[r²SCAN] monoclinic Au3Zn7Cu in Cm: average bond length from Cu to its 12 closest atoms = 2.710 Å, average bond length from Zn to its 12 closest atoms = 2.747 Å